Cd4S3 (space group No. 166) / HSE06 / volume: 22 Å³ per atom
Ge5S2Se2Te (space group No. 12) / PET-OMat-S (machine-learned potential) / volume: 23 Å³ per atom
BaSrRhH5 (space group Imm2), -2.4% uniaxial strain along [100] / SevenNet-l3i5 (machine-learned potential) / volume: 15 Å³ per atom
Hf6PtSn (space group No. 147), +1.5% isotropic strain within the (0001) plane / PBEsol / volume: 20 Å³ per atom